Calculated properties

r²SCAN gives the (010) surface of TmNiGa4 (Cmcm) (remark: on (010), S next to Tm, H to Ga and Tm) an energy of H2S's fragments side by side in r2SCAN of -1.54 eV.

r²SCAN+D4 predicts that a neutral selenium vacancy defect (VSe) in BiGaSe3 (bismuth gallium selenide) (Ama2) (Se-rich) has a formation energy of 2.0 eV.